Calculated properties

| crystal | symmetry | system | method | remark | result |
|---|---|---|---|---|---|
| Mg2IrZn2 | #15 | - | BLYP | - | density of states N(E) averaged over approximately EF ± 0.2 eV 0.377 states/eV per atom |
| Fe10CoPd | #12 | - | PBEsol | - | net spin moment 2.26 Bohr magnetons per atom |
| ZrPtIn | #216 | V_Pt⁰, 24-atom cell, chemical potentials of the pure elements | r2SCAN | - | energy of formation 3.18 eV |
| TiVO4 | #109 | - | PET-OMat-S (machine-learned potential) | - | maximum phonon frequency at Γ (simulation cell) 767.9 cm^-1; enthalpy of mixing ΔH_mix from the P42/mnm end members VO2 and TiO2 13.85 meV per atom |
| delta-GaSe | P63mc | Si substituting for Ga (site 2 of 4), 1 in 24 | r2SCAN+D3(BJ) | - | unit-cell parameter a 3.755 Å; cell length c 32.03 Å; avg. dopant–NN distance (4 neighbors) 2.374 Å; relative change in volume per atom -0.446 % |
| V4AuC2S | #187 | (11-20) facet, 7.5 Å thick film | HISS | - | electron work function 4.26 eV |
| Ba2RhNi2 | #166 | (11-20) facet, 6.3 Å thick film | HSE06 | - | electron work function 2.47 eV |
| tetragonal WO3 | #130 | (101) facet, 6.6 Å thick film | PBEsol | - | ionization potential (IP) 8.42 eV |
| LaC8 | #191 | - | PBEsol | - | cell volume per atom 11.1 Å³/atom |
| Cs2GeI4 | I4/mmm | (100) surface, 5.8 Å film | HSEsol | doubtful: it includes the strain energy of another functional's geometry | E_surf 0.09 J/m2 |
| ZrRuPdGa | #119 | (100) facet, 8.4 Å thick film | v2-sregTM | - | theoretical VBM–CBM gap 0.00 eV |
| 21R-SiC | - | Na_Si (site 6 of 7), 14.3% Na doping | mTASK | doubtful: the cells may differ in a second way, such as a distortion that only some of them made, so their differences needn't come from the stated change | total magnetization of the cell 0.991 Bohr magnetons; maximum site-projected spin moment 0.281 Bohr magnetons |
| BaPt4Pd8 | C2/m | neutral Pt interstitial, 26-atom cell, from the pure elements | r2SCAN | - | energy of formation 1.90 eV |
| InSbSe3 | - | Pb_In in a sheet, substituted fraction x = 1/4 | PET-OMat-S (machine-learned potential) | - | ΔE_sub 0.55 eV |
| Ni2ZrGe2 | #139 | (100) facet, 7.6 Å thick film | HSE12s | - | electron work function 4.48 eV |
| HfGe3Si2N8 | R3m | neutral Si vacancy (6-fold site), 28-atom cell, from the pure elements | LDA | doubtful: it includes the strain energy of another functional's geometry | energy of formation 10.36 eV |